## Rb4PtAs2 (R-3m), (11-20) surface, 8.7 Å film
MS-B86bl results
remark: doubtful: it includes the strain energy of another functional's geometry
surface energy: 0.2 J/m2

## Ba2PI (R-3m, #166), (11-20) slab, 9.4 Å slab
MACE-MPA-0 (machine-learned potential) results
surface energy: 0.5 J/m2

## CdGeO3 (C2/c, #15), (001) slab, 10.5 Å slab
LDA results
remark: doubtful: it includes the strain energy of another functional's geometry
surface energy: 1.1 J/m2

## Sr2NiGe (R3m, #160), (11-20) slab, 4.2 Å slab
MACE-MPA-0 (machine-learned potential) results
surface energy: 0.6 J/m2

## MgCu3Zn2 (P6_3/mmc, #194), (10-10) slab, 3.6 Å slab
PBEsol results
surface energy: 1.5 J/m2

## ScAuSi (P-6m2, #187), (11-20) slab, 8.4 Å slab
HSE06 results
remark: doubtful: it includes the strain energy of another functional's geometry
surface energy: 1.6 J/m2

## Fr2Zn2Te3 (C2/m), (010) surface, 8.9 Å film
r2SCAN+D3(BJ) results
remark: doubtful: the cells may differ in a second way, such as a distortion that only some of them made, so their differences needn't come from the stated change
surface energy: 0.2 J/m2

## Ag2MnCr2S6 (C2/m, #12), (010) slab, 10.2 Å slab
HSE06 results
surface energy: 0.6 J/m2

## HfPdNiAl (P6_3mc, #186), (11-20) slab, 10.4 Å slab
GAM results
remark: doubtful: it includes the strain energy of another functional's geometry
surface energy: 2.1 J/m2

## Pd4Au2Cu5 (C2/m, #12), (100) slab, 19.2 Å slab
HSE06 results
remark: doubtful: it includes the strain energy of another functional's geometry
surface energy: 1.4 J/m2

## Au3Sb2 (Ibam, #72), (010) slab, 11.3 Å slab
PET-OMAD-S (machine-learned potential) results
surface energy: 0.4 J/m2

## Pd8SbP2 (C2/m, #12), (100) slab, 3.5 Å slab
LDA results
remark: doubtful: it includes the strain energy of another functional's geometry
surface energy: 1.8 J/m2

## Ru3B (Cmcm, #63), (110) slab, 13.3 Å slab
HSE06 results
remark: doubtful: it includes the strain energy of another functional's geometry
surface energy: 3.7 J/m2

## CuBiO3 (Pnma, #62), (100) slab, 13.2 Å slab
PBEsol results
surface energy: 0.4 J/m2

## FeCoPd4 (P4/mmm, #123), (110) slab, 7.6 Å slab
GAM results
remark: doubtful: it includes the strain energy of another functional's geometry
surface energy: 1.5 J/m2

## CuSiAsS (R3m, #160), (11-20) slab, 3.8 Å slab
LDA results
remark: doubtful: it includes the strain energy of another functional's geometry
surface energy: 0.6 J/m2

## CoPt2Ni4 (R3m), (11-20) surface, 3.9 Å film
EAM (force field) results
surface energy: 2.4 J/m2

## InAl2Sb3 (C2, #5), (100) slab, 13.3 Å slab
PBEsol results
surface energy: 0.5 J/m2

## BaSi2 (P6/mmm), (10-11) surface, 14.5 Å film
LDA results
remark: doubtful: it includes the strain energy of another functional's geometry
surface energy: 0.6 J/m2

## HfTi2O (Cmmm, #65), (100) slab, 9.2 Å slab
HSE06 results
remark: doubtful: it includes the strain energy of another functional's geometry
surface energy: 2.0 J/m2

## Pt2Sn (I4/mmm), (100) surface, 9.8 Å film
r2SCAN results
surface energy: 1.4 J/m2

## ZnAl2Se4 (I-42m), (101) surface, 9.7 Å film
LDA results
remark: doubtful: it includes the strain energy of another functional's geometry
surface energy: 0.7 J/m2

## Ru2Si (C2/m, #12), (001) slab, 21.7 Å slab
r2SCAN results
surface energy: 2.6 J/m2

## Pd6AuSb2 (C2/m), (010) surface, 6.2 Å film
r2SCAN results
surface energy: 1.1 J/m2

## MgCoO3 (R-3, #148), (0001) slab, 4.5 Å slab
PBEsol results
surface energy: 1.1 J/m2

## Pb2SnSTe2 (P-3m1, #164), (11-20) slab, 8.8 Å slab
r2SCAN results
surface energy: 0.2 J/m2

## In4AlP4Sb (Cm, #8), (11-20) slab, 4.2 Å slab
r2SCAN+D3(BJ) results
remark: doubtful: it includes the strain energy of another functional's geometry
surface energy: 0.6 J/m2

## Ba2LaO3 (Immm), (010) surface, 10.6 Å film
SevenNet-0 (machine-learned potential) results
surface energy: 0.0 J/m2

## MgAgCu (P4/nmm, #129), (100) slab, 7.6 Å slab
PBEsol results
surface energy: 1.3 J/m2

## KCaBrI2 (P2_1/m, #11), (010) slab, 9.1 Å slab
LDA results
remark: doubtful: it includes the strain energy of another functional's geometry
surface energy: 0.3 J/m2

## Rh4InSe8 (F-43m, #216), (001) slab, 10.5 Å slab
BEEF-vdW results
remark: doubtful: it includes the strain energy of another functional's geometry
surface energy: 0.3 J/m2

## RhNiZn2 (Fm-3m, #225), (110) slab, 8.2 Å slab
PBEsol results
surface energy: 1.9 J/m2